Calculated properties

crystal, case, functional, remark, relative electronic energy of the quartet state (doublet = 0) [eV]
gaseous NiS⁻, "doublet, anion of: nickel monosulfide", ωB97M-V//ωB97X-D3(BJ), a ground state's spin is unsure, 0.34
gaseous Zr(NH2), name: amidozirconium, r2SCAN-D4//ωB97X-D3(BJ), a ground state's spin is unsure, -0.06
gaseous IrHCl, name: chlorohydridoiridium, r2SCAN-D4//ωB97X-D3(BJ), -, 0.13
gaseous Mn(CO)4, name: tetracarbonylmanganese, ωB97M-V//ωB97X-D3(BJ), a ground state's spin is unsure, 0.08
gaseous CoCp(CO)(NH3)⁺, "doublet, cation of: ammine(carbonyl)(cyclopentadienyl)cobalt", PBE0-D3(BJ)//ωB97X-D3(BJ), -, 0.52
gaseous RuCpEt⁻, "doublet, anion of: (cyclopentadienyl)(ethyl)ruthenium", ωB97M-V//ωB97X-D3(BJ), -, 0.53
gaseous RhCp(NH3)⁻, "doublet, rearranged, anion of: ammine(cyclopentadienyl)rhodium", r2SCAN-D4//ωB97X-D3(BJ), the ion is at best metastable, 0.28
gaseous Ta(OH)2, name: dihydroxotantalum, PBE0-D3(BJ)//ωB97X-D3(BJ), a ground state's spin is unsure, -0.06
gaseous RhCl⁻, "doublet, anion of: rhodium monochloride", B2GP-PLYP-D3(BJ)//ωB97X-D3(BJ), -, 0.00
gaseous PtO(OH), name: hydroxooxoplatinum, ωB97M-V//ωB97X-D3(BJ), -, 0.32
gaseous Ru(O)H2⁻, "doublet, anion of: dihydridooxoruthenium", PBE0-D3(BJ)//ωB97X-D3(BJ), -, 0.32
gaseous HfCpCl⁻, "doublet, anion of: chloro(cyclopentadienyl)hafnium", ωB97M-V//ωB97X-D3(BJ), -, 0.52
gaseous MoO(NH2)2⁻, "doublet, anion of: diamidooxomolybdenum", PBE0-D3(BJ)//ωB97X-D3(BJ), -, 0.19
gaseous Ni(acac)2⁺, "doublet, cation of: bis(acetylacetonato)nickel", ωB97M-V//ωB97X-D3(BJ), a ground state's spin is unsure; spin-contaminated, 0.06
gaseous WOBr2⁻, "doublet, anion of: dibromooxotungsten", PBE0-D3(BJ)//ωB97X-D3(BJ), -, 0.33
gaseous PtOF2⁺, "doublet, cation of: difluorooxoplatinum", B2GP-PLYP-D3(BJ)//ωB97X-D3(BJ), -, 0.89
gaseous ZrF, name: zirconium monofluoride, PBE0-D3(BJ)//ωB97X-D3(BJ), a ground state's spin is unsure, -0.18
gaseous NiF(dmap)⁺, "doublet, cation of: (1-dimethylamino-2-propoxo)fluoronickel", B2GP-PLYP-D3(BJ)//ωB97X-D3(BJ), spin-contaminated, 0.14
gaseous Fe(CO)3(CNMe)⁺, "doublet, cation of: tricarbonyl(methyl isocyanide)iron", ωB97M-V//ωB97X-D3(BJ), a ground state's spin is unsure, -0.01
gaseous IrOI⁻, "doublet, anion of: iodooxoiridium", ωB97M-V//ωB97X-D3(BJ), a ground state's spin is unsure, -0.02
gaseous TiF(OH)⁻, "doublet, anion of: fluoro(hydroxo)titanium", r2SCAN-D4//ωB97X-D3(BJ), -, 0.14
gaseous MoCpH(CO)⁺, "doublet, cation of: carbonyl(cyclopentadienyl)hydridomolybdenum", PBE0-D3(BJ)//ωB97X-D3(BJ), -, 0.20
gaseous TiF(NH2)⁻, "doublet, anion of: amidofluorotitanium", r2SCAN-D4//ωB97X-D3(BJ), -, 0.18
gaseous MoOCl(NMe2)⁻, "doublet, anion of: chloro(dimethylamido)oxomolybdenum", PBE0-D3(BJ)//ωB97X-D3(BJ), -, 0.07